Simulation summary

Task: estimate the DFT (r2SCAN) result for an O atom (bonded to 1 In, 1 Ga and 1 Zn; to 1 In, 1 Ga and 2 Zn without the defect; 1.85 Å from the defect) at an O vacancy (charge +2; the missing O was bonded to 1 In and 3 Zn; nearest metals In at 2.2 Å, Zn at 2.3 Å, Zn at 2.4 Å, Zn at 2.5 Å and Ga at 3.6 Å) in low-density amorphous structure of InGaZnO4 at 5.24 grams per cubic centimetre (remark: not checked against measurements; a learned potential made the glass; includes a lasting rearrangement of the glass; without the cell's charged background, about 0.2 eV higher per unit of positive charge; with the core hole its sign may differ).
Answer: O 1s XPS binding energy shift (initial-state approximation) referenced to the mean of all O sites in the defect-free film 0.46 eV and initial-state O 1s core-level shift (CLS) from the same atom's binding energy in the pristine structure 0.32 eV